r2SCAN meta-GGA run on Y₂MgAu₄Si₃ (P4̄m2, no. 115) finished: interband part of Im ε(ω) at a photon energy of 0.5 eV = 73, interband part of Im ε(ω) at a photon energy of 0.75 eV = 42, interband part of Im ε(ω) at a photon energy of 1 eV = 25, interband part of Im ε(ω) at a photon energy of 1.25 eV = 19, interband part of Im ε(ω) at a photon energy of 1.5 eV = 15, interband part of Im ε(ω) at a photon energy of 2 eV = 15
r2SCAN meta-GGA run on Sr₂Pd₃Sb (R3̄m, no. 166) finished: interband part of Im ε(ω) at a photon energy of 3 eV = 6.4, interband part of Im ε(ω) at a photon energy of 5 eV = 5.5
r2SCAN meta-GGA run on Ca2PtGe3 (Fmmm) finished: interband part of Im ε(ω) at a photon energy of 3 eV = 12, interband part of Im ε(ω) at a photon energy of 5 eV = 6.0
r2SCAN meta-GGA run on ScZrNiZn (F4̄3m, no. 216) finished: interband part of Im ε(ω) at a photon energy of 3 eV = 15, interband part of Im ε(ω) at a photon energy of 5 eV = 7.4